First-principles data

## beta-trisilicon tetranitride, Hg replacing Si (HgSi), net magnetization 1 μB (q = -3), 0 μB (q = -4)
HISS results
remark: it has rearranged away from the named sites; one charge is never the lowest (negative U); an unsure charge correction; such values missed their lab check
vertical photoionization energy for electron emission from charge state -4: 2.11 eV
vertical PL energy, valence band hole captured by the defect at q = -4: 4.52 eV

## monoclinic hafnium dioxide in P2_1/c, Cu in an interstitial position (Cu_i), net magnetization 0 μB (q = +1), 1 μB (q = 0)
r2SCAN results
remark: one charge is never the lowest (negative U); such energies were too low in their lab check
vertical photoionization energy for electron emission from charge state 0: 1.61 eV